First-principles data

LDA gives neutral Ga on the P site (Ga_P) (next to 4 Ga) in InGa₂Al₃P₆ in P3m1 (48 atoms per supercell, pure elements as reference) (remark: doubtful: it includes the strain energy of another functional's geometry) an E_f of 2.0 eV.
PET-OMAD-S (machine-learned potential) gives AuInSn in P42/mmc an enthalpy of formation of -0.2 eV/atom.
MACE-MPA-0 (machine-learned potential) predicts that AlPtNi12Cu2 in I4/mmm has a Hill shear modulus of 81.81 GPa, a VRH-averaged elastic modulus E of 214.2 GPa, a Γ-point frequency of the computational cell's topmost phonon branch of 301.3 1/cm, an alloy formation enthalpy from the P4/mmm parent compounds PtNi₆Cu and AlNi₆Cu of -1.185 meV atom⁻¹, an isotropic Poisson ratio (VRH) of 0.309 and a polycrystalline longitudinal sound velocity of 5.573 km s⁻¹.
PBEsol gives ordered FeGa₀.₂Al₀.₈(1 1 0) in P4/mmm (4.0 Å thick) an average DOS within approximately ±0.2 eV of the Fermi level of 0.986 states/eV per atom, an electron spin polarization in an energy window around EF of -50.75 % and a largest local spin magnetic moment μ_spin of 2.149 μ_B.
HISS gives NiCu₂Al₂(0 1 0) in Cm (3.5 Å thick) (remark: doubtful: it includes the strain energy of another functional's geometry) a surface energy of 1.7 J/m².
HISS predicts that a (001) thin film of ordered Ta₀.₈Nb₀.₂C (about 9 Å thick, with titanium in place of the outermost tantalum) has an average DOS within approximately ±0.2 eV of the Fermi level of 0.173 states/eV per atom.
AM05 predicts that neutral S on the Se site (S_Se) (next to 3 Hg and 1 Zn) in HgZn₂SSe₂ in P3m1 (24 atoms per supercell, pure elements as reference) (remark: doubtful: it includes the strain energy of another functional's geometry) has an E_f of 0.0 eV.
HSE12s gives the (001) surface of BaPtAl2 in Cmcm (7.3 Å film) (remark: doubtful: it includes the strain energy of another functional's geometry) a surface energy of 1.0 J/m².